DFT results

HSE06 on r2SCAN geometries gives an In atom (bonded to 6 O; 2.97 Å from the defect) at interstitial H (charge -1; as H on metal; nearest metals Ga at 1.6 Å, Zn at 1.8 Å, Ga at 2.9 Å, In at 3.0 Å and Ga at 3.2 Å) in non-crystalline InGaZnO4 (remark: such values missed their lab check, which had only other elements; a learned potential made the glass; usually not the lowest form at this charge) a quadrupole coupling C_Q of ¹¹⁵In of 111 MHz.

HSE06 on r2SCAN geometries predicts that an In atom (bonded to 5 O; 3.47 Å from the defect) at interstitial H (charge -1; as H on metal; nearest metals In at 1.8 Å, In at 2.2 Å, In at 2.5 Å, In at 3.0 Å and In at 3.2 Å) in a-InGaO (In:Ga = 2:1) (remark: such values missed their lab check, which had only other elements; a learned potential made the glass; usually not the lowest form at this charge; includes a lasting rearrangement of the glass) has a quadrupole coupling C_Q of ¹¹⁵In of 306 MHz.